SrPdIn4 [Cmcm], r2SCAN structure, axes a < c < b by LAK + Boltzmann transport with a constant mean free path (remark: the same calculation in r2SCAN missed its lab check) -> 1/(e·abs(mean R$_H$)) at 295 K 4.59 ×10²² cm⁻³, ratio of Hall mobility to mean free path (in nm) at 295 K 0.799 cm²/(V s)